DFT results

DD-r²SCANH run on LaAlHfO5 (C2/c) finished: onset of strong absorption (10 per μm) = 7.250 eV, reflectance at 589 nm = 9.122 %, refractive index at 589 nm = 1.865, extinction coefficient at 589 nm = 0.000, refractive index at 193 nm = 2.205, extinction coefficient at 193 nm = 0.005